Calculated properties

crystal & space group & lab value & method & remark & formation energy [eV per atom] \\
\hline
dysprosium oxytelluride (Dy2O2Te) & I4/mmm & - & DFT (PBE) & - & -2.82 \\
HfSnO4 & P-4m2 & - & r2SCAN meta-GGA & doubtful: it includes the strain energy of another functional's geometry & -2.83 \\
Pb2HfRuO6 & P4mm & - & DFT (PBE) & - & -1.69 \\
FeNiHgPb & P4mm & - & PET-OMat-S (machine-learned potential) & - & 0.45 \\
Li2LaGa & Fm-3m & - & DFT (PBE) & - & -0.28 \\
tantala (Ta2O5) & Pbam & Ta2O5 (phase not stated): formation enthalpy = -2050 kJ/mol, or -3.035 eV/atom (298 K) & DFT-LDA & - & -3.10 \\
Sr2HfZrO6 & P4/mmm & - & DFT-LDA & doubtful: it includes the strain energy of another functional's geometry & -3.65 \\
GaInPSb & R3m & - & DFT (PBEsol) & - & -0.17 \\